Calculated properties

amorphous InGaZnO4 of low density (5.53 g/cm³), H atom (neighbours Zn at 1.82 Å (which has 3 O), In at 1.85 Å (4 O); nearest O at 2.33 and 2.58 Å) at an O vacancy holding one H (charge 0; as H on metal; the missing O was bonded to 2 In and 1 Ga; nearest metals In at 1.7 Å, In at 2.1 Å, Ga at 2.9 Å, Zn at 3.0 Å and Ga at 3.1 Å) by r2SCAN (remark: not checked against measurements; a learned potential made the glass; it may ionize in a larger cell; this form is never the stable one in HSE06) -> isotropic ¹H hyperfine coupling 177 MHz, principal ¹H hyperfine value (smallest in size) 174 MHz, principal ¹H hyperfine value (middle in size) 175 MHz, principal ¹H hyperfine value (largest in size) 181 MHz